{"compound": "α-Al2O3", "system": "Tc-on-Al substitution (Tc_Al), charge +3, spin 1/2, about C1 symmetry, nucleus: Tc with 6 O at 1.76 to 1.97 Å, part of the defect and with the most spin", "method": "r²SCAN on HSE06 geometries", "remark": "transition-metal guests' couplings missed their lab check; the orbital term is left out, and may be large", "isotropic ⁹⁹Tc hyperfine coupling a [MHz]": -329, "⁹⁹Tc dipolar hyperfine constant b (A∥ = a + 2b) [MHz]": -123}